At the r²SCAN with HSE06 band edges level, lithium at an interstitial site in 24R-SiC in R3m, rhombohedral (in the growth limit that most favours this defect) shows a formation energy with Fermi level at valence band top (charge +1) of -0.10 eV and a formation energy with Fermi level at valence band top (charge 0) of 2.44 eV.

According to r²SCAN+rVV10, the (010) C$_{24}$H$_{24}$Cl$_6$Cu$_2$N$_4$O$_8$ surface in P-1, triclinic (top layer H (out of CH$_2$), then H (out of CH), C (out of CH$_2$), H (out of CH), Cl (out of HCl), CO (out of C$_3$OH), half a layer of H, Cl (out of N$_2$Cl) and C, from the bulk band edges) has an ionization potential of 5.60 eV.

At the r²SCAN+rVV10 level, IrF$_5$ in C2/c, monoclinic shows an energy above hull of 36 meV/atom, a cohesive energy of 3.59 eV/atom, a density of 6.32 g/cm³ and a formation energy with spin-orbit coupling of -1.623 eV/atom.

At the r²SCAN+rVV10 level, Ag$_2$SnSe$_2$S in Cmc2$_1$, orthorhombic shows a volume of 26.0 Å³ per atom.

According to r2SCAN, the (100) MgCo$_2$Si surface in P4/mmm, tetragonal (top layer MgSi, then 2 Co and, on the other side, top layer 2 Co, then MgSi) has a mean surface energy of 2.43 J/m² and a mean tensile surface stress averaged over directions of 1.0 N/m.

According to r²SCAN with HSE06 band edges, Tm on Zn's site in ZnGa2GeN4 in I-42m (in equilibrium with the phases into which the crystal would decompose) has a formation energy with Fermi level at valence band top (charge +1) of -0.26 eV and a formation energy with Fermi level at valence band top (charge 0) of 2.70 eV.

According to r²SCAN+rVV10 with HSE06 band edges, bromine incorporated on the selenium sublattice in rock-salt CaSe in Fm-3m, cubic (in the growth limit that most favours this defect) has a formation energy with Fermi level in mid gap of -1.24 eV.

According to r2SCAN, the (0001) surface of HoV6Sn6 in P6/mmm (ending in half a plane of Sn over Sn) has a tensile surface stress averaged over directions of 2.9 N/m.

At the DD-RSH-CAM level, niobium incorporated on the tungsten sublattice in In$_6$WO$_{12}$ in R-3, rhombohedral shows a transition level above valence band (+1/-1) of 1.95 eV and a transition level below conduction band (+1/-1) of 2.74 eV.

At the r2SCAN level, the (001) surface of Ba2V3O9 in P21 (ending in O over BaO) shows an empty surface states below conduction bottom of 0.10 eV and a tensile surface stress averaged over directions of 0.7 N/m.

At the DD-RSH-CAM level, silicon at an interstitial site in anatase (TiO$_2$) shows an emission width at 300 K (hole capture at charge +3) of 0.84 eV.

According to HSE06, the (001) surface of Ag2HgSnTe2Se2 in No. 5 (top layer half a layer of Hg, then Te, from the bulk band edges) has an electron affinity of 4.97 eV.